Calculated properties

hydroxylated (0001) surface of α-Al2O3 with a bridging OH density of 15.3 nm⁻², Al atom (in AlHO; bonded to O, and to 3 O of the surface) of the adsorbed product of the step (O)2AlMe* + H2O → (O)2Al(OH)* + CH4 (earlier: AlMe3 monomer binds at O-H and loses Me as CH4, then the grafted group loses Me as CH4 to another O-H), surface coverage 0.73 nm⁻²; HSE06 ΔSCF on r2SCAN+rVV10 geometries (remark: not checked against measurements; the product may have lower forms); core-level Al 2p3/2 binding-energy shift (relative to Al bonded to 3 C in gaseous AlMe3) -1.74 eV
AlN(10-10) with one NH2 on each surface Al atom and one H on each surface N atom, Al atom (in C2H8AlN2; bonded to N and C, and to 2 N of the surface) of the adsorbed product of the step N-AlEt2* + N2H4 → N-AlEt(NHNH2)* + C2H6 (earlier: AlEt3 monomer binds at N-H and loses Et as C2H6), surface coverage 1.08 nm⁻²; HSE06 ΔSCF on r2SCAN+rVV10 geometries (remark: not checked against measurements; the product may have lower forms); core-level Al 2p3/2 binding-energy shift (relative to Al bonded to 3 C in gaseous AlEt3) -1.72 eV